Simulation summary

At the DFT (PBE) level, HZO (I-4m2, No. 119) shows a bulk modulus B_0 of 179 GPa.
At the PET-OMAD-S+D3(BJ) (machine-learned potential) level, CsNaPdI₂Br₄ (I-4m2, No. 119) shows an enthalpy of formation of -1.12 eV atom⁻¹.
According to DFT (PBEsol), a 2D sheet of CdPSe₃ (+2% in-plane biaxial strain) (remark: doubtful) has a min. Cd–1NN distance of 2.826 angstrom and a maximum first-shell Cd–neighbour separation r_max of 2.853 angstrom.
At the DFT (PBEsol) level, TaSbO₅ (I4mm, No. 107) (at p = 3 GPa) shows a unit-cell parameter a of 5.284 angstrom, a lattice parameter c of 9.091 angstrom, a density ρ of 5.008 g/cm^3, a mean nearest-neighbour (NN) spacing of 1.889 angstrom, a min. O–1NN distance of 1.840 angstrom and a maximum first-shell O–neighbour separation r_max of 1.912 angstrom.
At the DFT (r2SCAN) level, Pt₂Al (P6₃/mmc, No. 194) shows a DOS near E_F (about ±0.2 eV) of 0.293 states/eV per atom.
According to DFT (PBEsol), Mg₂GeSiN₄ (P2₁, No. 4) (biaxially strained by -1% in the (010) plane) has a unit-cell parameter a of 5.336 angstrom, a cell length b of 5.105 angstrom, a lattice parameter c of 6.485 angstrom, a density ρ of 3.861 g/cm^3, a mean nearest-neighbour (NN) spacing of 1.845 angstrom and a min. Si–1NN distance of 1.745 angstrom.
According to DFT (r2SCAN), 4H-silicon (P6₃/mmc, No. 194) has a calculated minimum vertical band gap of 1.624 eV. In experiments on Si (Fd-3m), the smallest direct gap is 3.4 eV (300 K).
According to DFT (PBEsol), Li₃Ge (Fm-3m, No. 225) has a DOS near E_F (about ±0.2 eV) of 0.328 states/eV per atom, a Fermi velocity averaged over the Fermi surface of 7.614 10⁵ m/s, a Voigt–Reuss–Hill shear modulus of 24.55 GPa, a VRH Young's modulus of 59.53 GPa, a stiffness matrix element C11 of 47.43 GPa and a stiffness matrix element C12 of 28.02 GPa.
At the bond-order (force field) level, Cd₄ZnTe₅ (Imm2, No. 44) (biaxially strained by -3% in the (001) plane, cell otherwise fixed) shows an E_strain of 17.18 meV/atom and a direction-averaged in-plane stress σ_ip (positive for tension) of -2.946 GPa.
According to DFT (PBE), rock-salt strontium oxide (Fm-3m, No. 225) has a calculated minimum vertical band gap of 3.350 eV. In experiments on SrO (Fm-3m), the smallest direct gap is 5.79 eV (NaCl type, single crystal, 2 K, direct gap at X point).
At the DFT (PBE) level, HfW2N3 (P2/m) (at 5 GPa) shows a maximum first-shell Hf–neighbour separation r_max of 2.249 angstrom and a volume change of -1.503 %.
At the DFT (r2SCAN) level, GaAlNSb (P3m1, No. 156) shows a DOS near E_F (about ±0.2 eV) of 0.271 states/eV per atom.
According to PET-MAD-S 1.6 (machine-learned potential), In₃GaO₆ (R3, No. 146) (+2.4% strain along the [0001] axis, no transverse cell relaxation) has an E_strain of 5.196 meV/atom and a uniaxial stress σ (positive in tension) of 5.740 GPa.
At the DFT (r2SCAN) level, Cd₆SeTe₅ (Cmmm, No. 65) shows a unit-cell parameter a of 6.018 angstrom, a cell length b of 18.16 angstrom, a lattice parameter c of 6.017 angstrom, a density ρ of 7.029 g/cm^3 and a mean nearest-neighbour (NN) spacing of 2.954 angstrom.
According to MACE-MPA-0 (machine-learned potential), rhombohedral AgBiSe2 (R-3m) (+3% uniaxial strain along [0001]) has an E_strain of 2.983 meV/atom and a uniaxial stress σ (positive in tension) of 1.287 GPa.
According to DFT (r2SCAN), ThCr2Si2-type LaNi₂As₂ has an enthalpy of formation of -0.92 eV atom⁻¹.
According to DFT (PBEsol), Li2MnNb3O8 (R3m) has a unit-cell parameter a of 6.002 angstrom, a lattice parameter c of 15.22 angstrom, a density ρ of 4.990 g/cm^3 and a mean nearest-neighbour (NN) spacing of 2.000 angstrom.
At the RPBE level, a 2D sheet of indium monotelluride shows a lowest zone-center optical phonon frequency (negative if imaginary) of 31.68 cm-1.
At the DFT (PBEsol) level, Cu₂SeTe (P-6m2, No. 187) (under uniaxial strain of -1.6% in the [0001] direction) shows a unit-cell parameter a of 4.021 angstrom, a lattice parameter c of 5.142 angstrom, a density ρ of 7.696 g/cm^3, a mean nearest-neighbour (NN) spacing of 2.576 angstrom, a min. Te–1NN distance of 2.671 angstrom and a maximum first-shell Te–neighbour separation r_max of 2.671 angstrom.
At the PBE+D3(BJ) level, BiTaTe₄ (P-6m2, No. 187) shows a cell volume per atom of 28.3 Å³/atom.
At the rVV10 level, MoReTe₄ (P-6m2, No. 187) (at p = 3 GPa) shows a net magnetic moment μ of 0.10 μ_B/atom.
At the DFT (PBEsol) level, HfGeSi (Fdd2, No. 43) (at p = 1.5 GPa) shows a DOS near E_F (about ±0.2 eV) of 0.312 states/eV per atom.
At the DFT (PBE) level, O3-NaRuO₂ (under uniaxial strain of -3% in the [0001] direction) shows a net magnetic moment μ of 0.25 μ_B/atom.
According to DFT (PBEsol), Sc₂Ti₂O₇ (Fd-3m, No. 227) has a Voigt–Reuss–Hill shear modulus of 101.2 GPa, a VRH Young's modulus of 260.9 GPa, a stiffness matrix element C11 of 384.3 GPa, a stiffness matrix element C12 of 116.2 GPa and a stiffness matrix element C44 of 83.78 GPa.
At the DFT (r2SCAN) level, HfWO₅ (Pmm2, No. 25) (biaxially strained by +2% in the (001) plane) shows a maximum first-shell O–neighbour separation r_max of 2.176 angstrom and a lattice strain perpendicular to the (001) planes of -0.658 %.
At the DFT (r2SCAN) level, a 2D sheet of gallium phosphide (using the InP cell parameters) shows a calculated bandgap of 0.00 eV.
According to DFT (PBE), Pt₂Si₃ (P6₃/mmc, No. 194) (biaxially strained by +0.8% in the (0001) plane) has a DOS near E_F (about ±0.2 eV) of 0.312 states/eV per atom, an E_strain of 2.021 meV/atom and a direction-averaged in-plane stress σ_ip (positive for tension) of 2.462 GPa.
According to DFT (PBE), GeSi₇ (P-43m, No. 215) has a unit-cell parameter a of 5.500 angstrom, a density ρ of 2.687 g/cm^3 and a mean nearest-neighbour (NN) spacing of 2.377 angstrom.
At the revPBE level, Na2Cu2SeTe (P4mm) (remark: doubtful: it includes the strain energy of another functional's geometry) shows an enthalpy of formation of -0.47 eV atom⁻¹.
At the DFT (PBEsol) level, RuCo₂Cu (C2/m, No. 12) (under uniaxial strain of +3.6% in the [010] direction) (remark: not the ground state) shows a net magnetic moment μ of 0.63 μ_B/atom.
According to DFT (LDA), InAg₄Cd₂Sn (R-3m, No. 166) has a calculated bandgap of 0.00 eV.
According to DFT (PBEsol), KSr2AsBr2 (P-6m2) (on the lattice of KSr2AsI2) has a mean nearest-neighbour (NN) spacing of 3.283 angstrom and a mean distance between the bromine site and the 6 closest atoms of 3.469 angstrom.